Simulation summary

Formula  Symmetry  System  experiment  Theory  Result
ordered Mg0.75Zn0.25S  No. 221  -  -  PBEsol+D3(BJ)  longitudinal sound velocity vl (polycrystalline) 7.047 km/s; isotropic aggregate VS 4.204 km/s; Debye temperature ΘD from the average sound velocity 545.6 K
NbMoAs2  Pmm2  +3% biaxial strain in the (010) plane  -  revTPSS  mean density of states in a window of roughly ±0.2 eV centred on EF 0.456 states/eV per atom; mean magnitude of the group velocity on the Fermi surface 3.440 10⁵ m/s
InScO3  No. 148  cell parameters taken from InGaO3  -  DFT-PBEsol  calculated Eg (direct) 3.931 eV
ordered W0.5Mo0.5S3  No. 123  P = 4 GPa  -  DFT-PBEsol  lattice constant a 4.576 Å; unit-cell edge length c 9.161 Å; density 4.087 g cm⁻³; average nearest-neighbour interatomic distance 2.288 Å
Li2PtZn  P4/mmm  -  -  DFT (r2SCAN)  mean density of states in a window of roughly ±0.2 eV centred on EF 0.350 states/eV per atom
VMnNiSi  No. 216  P = 16 GPa  -  rev-vdW-DF2  mean density of states in a window of roughly ±0.2 eV centred on EF 1.182 states/eV per atom; mean magnitude of the group velocity on the Fermi surface 1.856 10⁵ m/s; spin polarisation near the Fermi level 10.72 %; largest local magnetic moment (spin contribution) 0.407 Bohr magnetons
Al8P3As5  Amm2  on the lattice of Ga8P3As5  -  DFT (r2SCAN)  average nearest-neighbour interatomic distance 2.399 Å; average Al-site bond length (4 nearest neighbors) 2.419 Å
AuAlTeSe  No. 25  P = 4 GPa  -  PBE0  calculated VBM–CBM gap 0.36 eV
Ti2NbMoAl12  No. 47  -  -  DFT-PBEsol  volume per atom 15.4 Å3/atom
La3NbO7  No. 63  -  -  revTPSS  calculated Eg (direct) 3.098 eV
NaCl-type RbCl  -  -  band gap = 8.29 eV  GW (G0W0@PBE)  calculated VBM–CBM gap 7.73 eV
TiWRh2  P4/mmm  +1.6% biaxial strain in the (001) plane  -  DFT-PBEsol  mean density of states in a window of roughly ±0.2 eV centred on EF 0.897 states/eV per atom; mean magnitude of the group velocity on the Fermi surface 3.625 10⁵ m/s; strain-induced change in total energy 8.648 meV/atom; ⟨σ∥⟩ (tension positive) 6.120 GPa